Task: estimate the RPBE ΔSCF on r2SCAN+rVV10 geometries result for a surface Ir atom (bonded to 9 Ir, and to Cl of the adsorbate; level with the adsorbate-free surface's top heavy atom; one of 6 alike) beside reacted SOCl2 (split into OS (on Ir) and 2 × Cl (on Ir)) on clean Ir(111) (adsorption density 0.98 nm⁻²) (remark: other products may be lower).
Answer: Ir 4f7/2 core-level binding energy relative to EF (calibrated against one experimental peak) 60.44 eV and Ir 4f7/2 chemical shift referenced to the substrate's own Ir 4f7/2 line -0.37 eV